DFT results

compound & space group & case & method & remark & result \\
\hline
Hf2Zr3Sb3 & P63/mcm & Ta substituting for Hf, 1 in 8 & MS1 & - & density of electronic states g(E) within roughly 0.4 eV on either side of the Fermi level 0.803 states/eV per atom \\
CaScAu4Al2 & R-3m & - & rev-vdW-DF2 & - & density of electronic states g(E) within roughly 0.4 eV on either side of the Fermi level 0.409 states/eV per atom \\
La5Pd2Au & I4/mcm & - & r2SCAN+SOC & - & density of electronic states g(E) within roughly 0.4 eV on either side of the Fermi level 1.054 states/eV per atom \\
Sr2CaNi7B2 & C2/m & - & BEEF-vdW & - & density of electronic states g(E) within roughly 0.4 eV on either side of the Fermi level 0.388 states/eV per atom \\
TaIr & Pmma & niobium on the tantalum site (NbTa) (site 2 of 2), x_Nb = 4.17% & optB88-vdW & doubtful: the cells may differ in a second way, such as a distortion that only some of them made, so their differences needn't come from the stated change & density of electronic states g(E) within roughly 0.4 eV on either side of the Fermi level 0.662 states/eV per atom \\
BaZn2 & Imma & strontium on the barium site (SrBa), 1 in every 8 substituted & DFT (PBEsol) & - & density of electronic states g(E) within roughly 0.4 eV on either side of the Fermi level 0.666 states/eV per atom \\
BaPd2PSb & I4/mmm & - & DFT (PBEsol) & - & density of electronic states g(E) within roughly 0.4 eV on either side of the Fermi level 0.446 states/eV per atom \\
CoPt2Ni2 & I4mm & neutral Co-on-Ni antisite (next to 4 Co, 4 Ni and 4 Pt), 25-atom cell & EV93 & - & density of electronic states g(E) within roughly 0.4 eV on either side of the Fermi level 1.180 states/eV per atom; electron spin polarization in an energy window around EF -56.56 %; net μ_spin per cell 20.58 μB; maximum local spin moment 1.915 μB \\
Sr2Au6AgZn & C2/m & neutral Sr vacancy, 30-atom cell & hybrid DFT (HSE06) & - & density of electronic states g(E) within roughly 0.4 eV on either side of the Fermi level 0.296 states/eV per atom \\
Mn2FePd3Ni3 & R32 & - & r2SCAN+rVV10 & not the ground state & density of electronic states g(E) within roughly 0.4 eV on either side of the Fermi level 0.702 states/eV per atom; electron spin polarization in an energy window around EF -55.16 %; maximum local spin moment 3.874 μB \\
Pt7Cu & Fm-3m & Bi substituting for Cu, 1 in 4 & HISS & - & density of electronic states g(E) within roughly 0.4 eV on either side of the Fermi level 0.764 states/eV per atom \\
ScRhPtSn & I-4m2 & iron on the rhodium site (FeRh), 1 in every 8 substituted & hybrid DFT (HSE06) & - & density of electronic states g(E) within roughly 0.4 eV on either side of the Fermi level 0.251 states/eV per atom \\